DFT results

r2SCAN on r2SCAN+rVV10 geometries gives a surface Ru atom (bonded to H and 9 Ru, and to C of the adsorbate; 0.1 Å above the adsorbate-free surface's top heavy atom) beside intact adsorbed HfCp2Cl2 on clean Ru(0001) (coverage 0.99 per nm²) (remark: at best metastable, as a reacted form is lower) a Bader charge of Ru (ground state) of 0.01 e and a Bader charge of Ru (with the core hole, counting its charge) of -0.26 e.